First-principles data

Compound; Space group; Method; Result
Ag4InF8; R-3m; DFT-r2SCAN; "electric field gradient Vzz at In -1.62 ×10²¹ V/m²; EFG asymmetry parameter η at the In site 0.00; absolute value of eQV_zz/h at the indium nucleus 30.2 MHz; maximum indium nuclear quadrupole resonance (NQR) frequency 5.04 MHz"
Sc3ZrCu2; P4mm; DFT-r2SCAN; net spin moment 0.2 μB per atom
PbPaWO6; P-31c; DFT-r2SCAN; heat of formation -2.6 eV atom⁻¹
MnPd2Cu; I4/mmm; DFT-r2SCAN; "nearest-neighbour Mn–Pd distance 2.66 Å; nearest-neighbour Pd–Cu distance 2.66 Å"
Ta2Cr2C3; C2/m; DFT-r2SCAN; compression modulus 222 GPa
Y5MgCu4; P4/mmm; DFT-r2SCAN; heat of formation -0.2 eV atom⁻¹
Sr4BiSbO; Cmcm; r2SCAN shifted to the HSE06 gap+SOC; "refractive index at 589 nm for light polarized along a 3.20; refractive index along the b axis at 589 nm 3.39; refractive index for 589 nm light polarised parallel to the c-axis 3.20"
Y2Pd2In3; C2/m; DFT-r2SCAN; "average Bader volume of Y 17.0 Å3; average Bader volume of Pd 24.3 Å3; average Bader volume of In 24.2 Å3"
CrRe2Se4; P1; DFT-r2SCAN; mean atomic volume 21 Å3/atom
AgAu2F8; P-1; r2SCAN+rVV10; net spin moment 0.0 μB per atom
HfNH; F-43m; DFT-r2SCAN; "nearest-neighbour Hf–H distance 2.15 Å; nearest-neighbour Hf–N distance 2.15 Å"
Ce2Co15Al2; R-3m; DFT-r2SCAN; "orbital-resolved DOS at EF for Ce 5d (eV⁻¹ per Ce atom) 0.39; orbital-resolved DOS at EF for Ce 4f (eV⁻¹ per Ce atom) 1.38; orbital-resolved DOS at EF for Co 3d (eV⁻¹ per Co atom) 0.57; orbital-resolved DOS at EF for Al 3p (eV⁻¹ per Al atom) 0.26"
KVNiAs2; I-4m2; r2SCAN shifted to the HSE06 gap; "n⊥c (λ = 589 nm) 3.10; refractive index for 589 nm light polarised parallel to the c-axis 2.58"
WO2F; Pc; r2SCAN+U; "nearest-neighbour W–O distance 1.78 Å; nearest-neighbour W–F distance 2.06 Å"
In2S5; C2/c; r2SCAN+rVV10; "mdh* 2.3 m₀; effective density of states in the valence band at 300 K 8.8e+19 per cm³; energy separation ΔE to the next valence band 0.00 eV"
CaLuIO6; P-31c; DFT-r2SCAN; "m*_DOS (electrons) 0.69 m₀; effective density of states in the conduction band at 300 K 1.4e+19 per cm³; energy difference between the first and second conduction bands 0.40 eV; effective mass of holes 6.8 m₀; mdh* 10 m₀; effective density of states in the valence band at 300 K 8.4e+20 per cm³"
Sr3CuZn3; C2/m; DFT-r2SCAN; "electric field gradient Vzz at Cu 1.84 ×10²¹ V/m²; EFG asymmetry parameter η at the Cu site 0.90; absolute value of eQV_zz/h at the copper nucleus 9.80 MHz; maximum copper nuclear quadrupole resonance (NQR) frequency 5.52 MHz"
RaHgO2; R-3m; r2SCAN+rVV10; calculated spin-orbit-corrected direct band-gap energy 2.75 eV
CuRuF7; Imma; DFT-r2SCAN; net spin moment 0.0 μB per atom
K2TcI2Cl4; C2/m; r2SCAN+rVV10; "hull distance 18 meV/atom; atomisation energy per atom 3.27 eV atom⁻¹; density ρ 3.46 g cm⁻³; formation energy with SOC -1.419 eV atom⁻¹"
ScPdAuIn; F-43m; DFT-r2SCAN; "plasma frequency ωp 5.77 eV; rms Fermi velocity ⟨v_F²⟩^(1/2) 6.99 ×10⁵ m/s; ρλ 10.6 ×10⁻¹⁶ Ω m²"
Hf2Ni6Ge; P-3m1; DFT-r2SCAN; "Re(ε) at 633 nm -4.0; imaginary part of the dielectric constant at a wavelength of 633 nm 25"
LaNi2Zn3; P6/mmm; DFT-r2SCAN; DOS at EF 0.67 per eV per atom
Al2Te2BrCl; Cm; r2SCAN+rVV10; calculated electronic band gap 2.6 eV
Sc3C2Br; P6_3/mmc; r2SCAN shifted to the HSE06 gap; "long-wavelength refractive index 3.23; ε_inf 10.4; index of refraction n for 589 nm light 3.36; optical birefringence (λ → ∞) 0.289; birefringence at 589 nm 0.647; energy at which direct absorption first reaches 1 per micrometre 1.37 eV"
Rb3AgCr2O8; P-3m1; r2SCAN+SOC; "valence-band spin-splitting energy 0.00 meV; spin-splitting coefficient αVB 0.00 eV Å; spin splitting of the conduction band 0.00 meV; CB spin-splitting coefficient α 0.00 eV Å"
Mg9In2Bi; P4/mmm; DFT-r2SCAN; "absolute value of eQV_zz/h at the bismuth nucleus 37.7 MHz; maximum bismuth nuclear quadrupole resonance (NQR) frequency 6.29 MHz"
K2SnCl4F2; C2/m; r2SCAN+rVV10; "electric field gradient Vzz at K 0.86 ×10²¹ V/m²; EFG asymmetry parameter η at the K site 0.37; absolute value of eQV_zz/h at the potassium nucleus 1.25 MHz; maximum potassium nuclear quadrupole resonance (NQR) frequency 0.638 MHz; electric field gradient Vzz at Sn -3.53 ×10²¹ V/m²; EFG asymmetry parameter η at the Sn site 0.16"
C15H20BrNO3; P2_1; r2SCAN+rVV10; "hull distance 202 meV/atom; atomisation energy per atom 4.64 eV atom⁻¹; density ρ 1.57 g cm⁻³"
KAu(SeO4)2; C2/m; r2SCAN shifted to the HSE06 gap; "n at 589 nm along the indicatrix axis 27° from the crystallographic c axis 1.75; refractive index along the b axis at 589 nm 1.98; refractive index n at 54° from [100] (λ = 589 nm) 2.04"
Na2CrNpO6; P2_1/c; r2SCAN+U; "mean Bader charge on sodium atoms 0.89 e; mean Bader charge on chromium atoms 1.95 e; mean Bader charge on neptunium atoms 2.91 e; mean Bader charge on oxygen atoms -1.11 e"
lithium superoxide; P2_1/c; DFT-HSE06; calculated minimum direct energy gap 2.19 eV